First-principles data

Crystal & System & Functional & Remark & E$_B$(Ru 3d5/2) (E$_F$ = 0, calibrated to one experimental line) [eV] & XPS chemical shift of Ru 3d5/2 from the substrate component [eV] \\
\hline
clean Ru(0001) surface & surface Ru atom (bonded to 9 Ru, and to 2 C of the adsorbate; level with the adsorbate-free surface's top heavy atom; one of 2 alike) beside the adsorbed product of the step Ru(EtCp)2 → C14H17Ru* + H* (Ru(EtCp)2 dissociates at a C-H bond of an ethyl's CH3), coverage 0.99 per nm² & PBEsol ΔSCF on r²SCAN+rVV10 geometries & its lab check passed, but had no case like this; the product may have lower forms & 279.71 & -0.28 \\